Calculations on KCuTe in P6_3/mmc with r2SCAN+rVV10 yield a density of 4.56 g/cm³, an energy above competing phases of 2 meV/atom and a cohesive energy of 3.21 eV/atom. With GGA-PBEsol, we obtain for RhIr2Te4Se2 in C2/m a density of 9.73 g/cm³ and a states at Fermi level of 0.16 per eV per atom.